Calculated properties

DFT (r2SCAN) predicts that a freestanding 1.05 nm (100) film of OsAl (Pm-3m) (7 atomic planes, both outermost planes Al, [010] transport at 300 K) (remark: not checked against measurements) has a ballistic Landauer conductance per width of 12.2 G₀/nm, a G_ballistic/A of 0.902 ×10¹⁵ S/m², a Sharvin conductance per unit area relative to the bulk value of 0.718 and a relative conductivity σ/σ_bulk (constant-τ approximation, same τ for both) of 0.541.
RPBE on rescaled r2SCAN geometries gives a free-standing 2.95 nm thick (001) film of NbAs (I41md) (20 atomic layers, unlike faces with the top one Nb-terminated, with 8.3 F atoms/nm² adsorbed in an ordered layer on the top face, 300 K, current along the less conductive in-plane <100> axis) (remark: not checked against measurements) a ballistic Landauer conductance per width of 5.45 G₀/nm, a G_ballistic/A of 0.142 ×10¹⁵ S/m², a Sharvin conductance per unit area relative to the bulk value of 2.66, a relative conductivity σ/σ_bulk (constant-τ approximation, same τ for both) of 1.78 and a ballistic conductance ratio G/G_clean (same crystallographic direction) of 0.715.